{"formula": "SiClN(CH3)2(ads) on CoSi2(110) with Co/Si termination", "xc": "rev-vdW-DF2", "nearest-neighbour N_ads–Si_surf distance [Å]": 2.01, "nearest-neighbour Si_ads–Co_surf distance [Å]": 2.35, "shortest adsorbate-surface Si-Si bond length [Å]": 2.54, "maximum C-N bond length within the adsorbate [Å]": 1.50, "nitrogen–silicon bond length in the adsorbate [Å]": 1.97, "silicon–chlorine bond length in the adsorbate [Å]": 2.10}